DFT results

Formula & Space group & Method & Remark & Hole mass (harmonic mean over directions) [m_e] \\
\hline
C2 Si1 Ti1 & Cm & r2SCAN-L & - & 1.672 \\
Ge2As2S2Te3 & R3m & rVV10 & doubtful: two programs disagree under rVV10 & 0.310 \\